Simulation summary

Task: estimate the PET-OMat (a learned potential that was trained on PBE), at its own relaxed structure and not DFT's result for C15 LaRh2.
Answer: ΔEf -0.68 eV per atom

Q: What does DFT (PBEsol) give for jeppeite (K2Ti6O13) in C2/m?
A: The ΔEf is -3.01 eV per atom.

Task: estimate the optB88-vdW result for Ba3Ta2Se9 in P21/c.
Answer: ΔEf -1.37 eV per atom

Q: What does HSE06+D3 give for FeB-type YNi in Pnma?
A: The ΔEf is -0.43 eV per atom.